DFT results

Within r2SCAN on HSE06 geometries, a substitutional aluminum atom next to chromium in an interstitial position ($\mathrm{Al_{Si}}$–$\mathrm{Cr_{i}}$) in diamond cubic Si (charge +1, spin 2, about Cs symmetry, nucleus: Si with 4 Si at 2.33 to 2.41 Å and 1 Cr at 2.55 Å, 2.55 Å from the atom with the most spin) is found to have a spin-up minus spin-down electron count in the atom's Voronoi cell of 0.062 electrons.